DFT results

Within PBEsol+DMFT, HfTi3C3Si (R3m, no. 160) (-0.5% uniaxial strain along [0001]) is found to have a largest screened d-shell local moment in the paramagnetic phase of 0.067 μ_B, a largest instantaneous d-shell moment m_inst of 1.533 μ_B and a mass enhancement m*/m of 1.078. ErAgIn (P-62m) was studied in MACE-MPA-0 (machine-learned potential), where its E_f equals -0.39 eV atom⁻¹. Al4PAsSb2 (Cm) was studied in evGW0@r2SCAN, where its calculated direct gap Eg,dir equals 1.757 eV. CrNi7 (P4/mmm) was studied in MEAM (force field), where its single-crystal elastic constant C44 equals 122.6 GPa, its VRH Poisson's ratio equals 0.302, its polycrystalline longitudinal sound velocity equals 5.864 km s⁻¹, its shear sound speed (polycrystalline) equals 3.125 km s⁻¹ and its Debye temperature from elastic constants equals 467.1 K. β-ditantalum nitride was studied in rSCAN, where its average DOS within approximately ±0.2 eV of the Fermi level equals 0.326 states/eV per atom. Within DD-r2SCANH, CdSn2O2Br2 (C2/m, no. 12) is found to have a calculated Eg of 3.29 eV. ilmenite-type zinc metastannate (R-3, no. 148) (+0.5% uniaxial strain along [0001]) was studied in r2SCAN, where its direction-averaged hole mass mh (harmonic mean) equals 2.599 mₑ, its energy relative to the unstrained structure equals 0.130 meV/atom and its stress along the uniaxial loading direction (positive for tension) equals 0.890 GPa. BaSnZrTiO6 (P4mm) (-1.5% biaxial strain in the (001) plane) was studied in PBEsol, where its mean atomic volume equals 13.7 A^3/atom.